First-principles data

Q: What does SCAN+rVV10 give for a sheet of TaPt2S3Se3 [Cm] (1 layer) (remark: doubtful)?
A: The WF is 4.68 eV.

Q: What does PBEsol give for a Ga substitutional on Ge (site 1 of 3) in Sr₂PdNi₃Ge₄ [C222] (substitution level 1/12)?
A: The N(E) within ~0.4 eV of EF is 0.602 states/eV per atom.

Q: What does r2SCAN+D3(BJ) give for an Ir substitutional on Zr in ZrV₂O₇ [Pa3̄] (substitution level 1/4)?
A: The cell spin magnetic moment is 1 μB and the maximum local spin moment is 0.483 μB.

Q: What does PBEsol give for a neutral Pd-on-Au antisite defect in Pd₉Ni₂Au [P4/mmm] (calculated in a cell of 48 atoms)?
A: The N(E) within ~0.4 eV of EF is 1.511 states/eV per atom, the spin polarization near the Fermi level is -33.46 %, the cell spin magnetic moment is 15.2 μB and the maximum local spin moment is 0.877 μB.

Task: estimate the HSEsol result for ilmenite-type ZnGeO₃ (101̄1) (8.2 Å slab).
Answer: calculated lowest direct bandgap 3.528 eV

Task: estimate the mBEEF result for Nb₂GaC [R3̄m].
Answer: N(E) within ~0.2 eV of EF 0.440 states/eV per atom and avg. Fermi velocity vF 4.932 10⁵ m/s

Task: estimate the HSE06 result for ReGaSi [P4/nmm].
Answer: calculated maximum bandgap in the neighbourhood of the Fermi energy 0.705 eV and calculated occupied-unoccupied gap 0.705 eV

Task: estimate the SevenNet-0 (machine-learned potential) result for ordered PbS₀.₂₅Se₀.₅Te₀.₂₅ [P4/mmm].
Answer: volume 30.8 Å^3/atom

Task: estimate the r²SCAN result for Pb₂Ca₂SbBiS [I4mm].
Answer: directionally averaged hole effective mass (harmonic mean) 0.406 m_0

Task: estimate the rev-vdW-DF2 result for a sheet of TlCdFBr2 [P21/m] (1 layer).
Answer: cleavage energy 0.19 J m⁻²

Q: What does PBEsol give for VPt8 [I4/mmm]?
A: The N(E) within ~0.4 eV of EF is 1.015 states/eV per atom.

Task: estimate the OFR2 result for a neutral N vacancy in Hf6NO [R-3] (32-atom cell, from the pure elements) (remark: doubtful: it includes the strain energy of another functional's geometry).
Answer: E_form 4.21 eV